DFT results

TS1 for Y-O cleavage of Y(OH)₂(H₂O)-OY(OH)₂(H₂O) (Y₂O₃ cluster model) by aqueous F⁻, 3 further explicit waters, etchant at 1 mol/L, a path on which the metal first binds the new group; at this point: Y-F forms
functional: ωB97M-V/SMD//B3LYP-D4
Y-O Wiberg bond order (bond to the leaving group): 0.49
Y-F WBO (bond being formed): 0.10